Calculated properties

With DFT (r2SCAN), we obtain for strontium-doped ZrO2 in the polar Pca2_1 phase, Sr on 3.12% of cation sites with compensating V_O on 1.56% of O sites ((111) film at +2% biaxial strain, one quasi-random Zr31SrO63 cell, uniform polarization reversal with the polar and spacer layers swapping roles) (remark: not checked against measurements) a barrier height for polarization switching of 28.7 meV per formula unit, a ΔE between final and initial polarization states, E_final − E_initial, with dopants kept on their original sites of 11.6 meV per formula unit and a Ps = ΔP/2 along the c axis of 41.5 μC/cm².
Calculations on acetylacetone (enol) adsorbed on bare monoclinic WO3(001) (coverage 0.92 per nm², intact) with r2SCAN+rVV10 yield an E_def(surface) of 0.30 eV, an adsorbate contribution to the deformation energy of 0.12 eV, an interaction energy (E_int) of the distorted fragments, adsorbate and surface of -1.84 eV and a nonlocal correlation contribution to the adsorption energy (dispersion) of -0.46 eV.
With HSE06 on r2SCAN geometries, we obtain for a Ga atom (bonded to 5 O; 2.91 Å from the defect) at interstitial H (charge -1; as a hydroxyl; nearest metals In at 2.7 Å, In at 2.7 Å, Ga at 2.9 Å, In at 3.0 Å and In at 3.0 Å) in amorphous In-Ga oxide (In:Ga = 1:1) (remark: such values missed their lab check; a learned potential made the glass; metals trap two of the electrons, and in HSE06 such forms are almost never as stable as charge +1) a ⁷¹Ga QCC (C_Q) of 20.8 MHz.
With a collision-limit estimate on ωB97M-V//PBE0-D3(BJ), we obtain for the gas-phase reaction SeH(iBu) → SeH + iBu (remark: not checked against measurements) a log10 of the upper-bound first-order rate constant (s⁻¹) in the high-pressure limit at 200 °C of -10.6, a log10 of the upper-bound first-order rate constant (s⁻¹) in the high-pressure limit at 300 °C of -5.6 and a log10 of the upper-bound first-order rate constant (s⁻¹) in the high-pressure limit at 400 °C of -2.1.
With B2GP-PLYP-D3(BJ)//ωB97X-D3(BJ), we obtain for the gas-phase dissociative ionization e⁻ + PdCp(NH2) → Pd(NH2)⁺ + Cp + 2 e⁻ (remark: not checked against measurements) a thermodynamic threshold energy at 0 K of 10.41 eV.
With optB88-vdW//r2SCAN+rVV10, we obtain for the reaction Ru(tmm)(CO)3 → Ru(tmm)(CO)2* + CO (Ru(tmm)(CO)3 = tricarbonyl(trimethylenemethane)ruthenium) on TiN(111) capped by 1 ML O in the next-layer N positions, with one in three O bearing H (0.93 nm² cell) (remark: r2SCAN+rVV10 missed its lab check on barriers; a structure isn't fully relaxed; an approximate top, which may be no true saddle) an activation energy from the adsorbed state of 1.71 eV and a transition-state energy relative to the separated reactants of 0.91 eV.
With DD-PBE0 on HSE06 geometries, we obtain for a Si vacancy in sinoite (N2OSi2) (charge -1, spin 1/2, about C1 symmetry, nucleus: Si with 1 O at 1.63 Å and 3 N at 1.71 to 1.74 Å, 1.71 Å from the atom with the most spin, the higher in isotropic coupling's size of 2 such) (remark: this charge is never the stable one; the isotropic part lacks core polarization) an isotropic ²⁹Si hyperfine parameter A_iso of 32.1 MHz and an anisotropic ²⁹Si hyperfine constant b (A∥ = a + 2b) of -0.81 MHz.
With binary-encounter-Bethe (BEB) theory on Hartree-Fock orbitals with an ωB97M-V threshold, we obtain for gaseous Ga(MeCp)Me2 (name: dimethyl(methylcyclopentadienyl)gallium) (remark: not checked against measurements) an electron-impact ionization rate constant (Maxwellian EEDF, Te = 2 eV) of 9.5e-16 m³/s, an electron-impact ionization rate constant (Maxwellian EEDF, Te = 3 eV) of 6e-15 m³/s, an electron-impact ionization rate constant (Maxwellian EEDF, Te = 5 eV) of 3.3e-14 m³/s and an electron-impact ionization rate constant (Maxwellian EEDF, Te = 10 eV) of 1.6e-13 m³/s.
With harmonic transition-state theory on rev-vdW-DF2, we obtain for CH3C(CH)NCCH* → CH3C(C)NCCH* + H* on Co/Si-terminated CoSi(100) (remark: this method missed its lab check on barriers) a log10 k_fwd (s⁻¹) at 200 °C of 1.0, a log10 k_fwd (s⁻¹) at 300 °C of 3.2, a log10 k_fwd (s⁻¹) at 400 °C of 4.7 and a log10(k_rev/s⁻¹) at 300 °C, per site at unit coverages of 7.5.
With r2SCAN+rVV10, we obtain for the band of the O-H stretch of OH bonded to Mo and Zn (one mode per cell) at the reacting site after the step O-H* + MoO2Cl2 → O-MoO2Cl* + HCl on hydroxyl-covered wurtzite-type ZnO(0001) with 5.6 bridged OH groups per nm² (1.1 nm² cell) (remark: such values missed their lab check in r2SCAN+rVV10; the slab has an unscreened polarization field; the product may have lower forms) a harmonic frequency ω of 3740 cm⁻¹, a fundamental frequency in the Morse oscillator model of 3552 cm⁻¹ and a harmonic freq. (deuterated, H → D) of 2722 cm⁻¹.
With DFT (r2SCAN), we obtain for oxygen trapped by the aluminum vacancy in cubic intermetallic IrAl (Pm-3m) (O next to 4 Al and 1 Ir, one Ir atom moved from its own site to a site of Al) (remark: the real crystal is probably full of vacancies, unlike this ideal one) a minimum O-Al distance of 1.96 Å, a minimum O-Ir distance of 2.09 Å and a distance from O to the nearest ideal Ir lattice site (vacant) of 1.18 Å.
Calculations on KNbO3 perovskite (stress-free, space group R3m, pseudocubic axes a ≤ b ≤ c) with DFT (LDA) (remark: this method missed its lab check; one mode may be slightly unstable) yield a unit-cell edge length a of 3.964 Å, a b-axis length of 3.964 Å, a c-axis lattice constant of 3.965 Å and a formula-unit volume of 62.29 Å3.
Calculations on Ni dissolved in orthorhombic molybdenum nitride (MoN) (Pnma) (rich limits set by the pure elements or spontaneous vacancies, ignoring other compounds) with RPBE on r2SCAN geometries (remark: the same calculation in r2SCAN missed its lab check; the perfect host can distort, which makes this less sure; this route is in doubt) yield an activation energy for Mo-vacancy-mediated diffusion at equilibrium under Mo-rich conditions, referenced to the most stable site of 2.39 eV and an equilibrium activation energy Q for diffusion via Mo vacancies in the N-rich limit, measured from its lowest-energy site of 1.95 eV.
Calculations on the aqueous cleavage of the Si-Si bond of Si(OSiH3)(SiH3)(OH)-SiH3 (a cluster model of silicon with oxygen) by HF (3 further explicit waters, etchant at 1 mol/L, an alternative to the lowest path found, associative path) with LC-ωPBE-D3(BJ)/SMD//B3LYP-D4 (remark: this method missed its lab check) yield a free energy of activation ΔG_act (25 °C, max. rise from reactants or any prior minimum) of 90.9 kJ mol⁻¹.
With RPBE-D3//r2SCAN+rVV10, we obtain for AlCl3/β-Si3N4(0001) with 6.0 NH2 and 6.0 NH per nm² (coverage 0.67 per nm², intact) (remark: not checked against measurements; counts from the monomer, though the vapour can be largely dimers) an adsorption energy (negative if bound) of -2.24 eV.
Calculations on the reaction Hf* + F* + C2H6(g) → Hf(C2H5)* + HF(g) at a top Hf atom (originally bonded to 5 F and 1 O) on amorphous HfO2 surface with an F coverage of 6.7 nm⁻² (1.19 nm² cell) with rev-vdW-DF2//r2SCAN+rVV10 (remark: not checked against measurements; one patch of a glass that a learned potential made; the surface is metastable, as it has a lower form) yield a ligand-uptake reaction energy of 2.29 eV.